Computed values

* TaMoAs2 (space group Imm2), -2% biaxial strain in the (100) plane: PBEsol+DMFT largest long-lived d-shell local moment in the paramagnetic state 0.093 μB, largest instantaneous d-shell magnetic moment 1.754 μB, quasiparticle mass enhancement 1.065
* ScRhNi2 (space group P4/mmm): PBEsol+DMFT largest long-lived d-shell local moment in the paramagnetic state 0.219 μB, largest instantaneous d-shell magnetic moment 1.163 μB, quasiparticle mass enhancement 1.682
* Ti4CuAg (space group P4/mmm), on the lattice of Ti4AuAg: PBEsol+DMFT largest long-lived d-shell local moment in the paramagnetic state 0.141 μB, largest instantaneous d-shell magnetic moment 1.687 μB, quasiparticle mass enhancement 1.167
* Li3VTe4 (space group P-43m): PBEsol+DMFT largest long-lived d-shell local moment in the paramagnetic state 0.000 μB, largest instantaneous d-shell magnetic moment 1.780 μB